First-principles data

FePt2Ni [P4/mmm], -1.5% biaxial strain in the (001) plane; LDA; magnetic moment per atom 1.13 μ_B/atom
Hf2TiSiO8 [P2/m], at 9 GPa; optB88-vdW; effective mass of electrons 1.27 m0
Cd3Sn2Se2Te3 [C2/m]; HSE06; atomic volume 27.9 Å3/atom
NaClF6 [R-3]; PBEsol+D3; atomic volume 12.4 Å3/atom
NbMo2Mn6Si3 [C2/m]; r2SCAN; mean distance d_avg of the 8 nearest atoms from the Nb site 2.515 Å
Nb2Os3Sn2 [R3m], under uniaxial strain of -3% in the [0001] direction, other dimensions fixed; PBEsol; reflectivity at 589 nm 55.75 %; 589 nm refractive index 5.629; k (589 nm) 2.635; 193 nm refractive index 1.514; k (193 nm) 2.599
KInP2S7 [C2], at 2 GPa; PBEsol (remark: doubtful); hole effective mass (harmonic mean over directions) 1.089 m0
BaCdBiF [P4/nmm]; PBEsol; calculated band gap 0.15 eV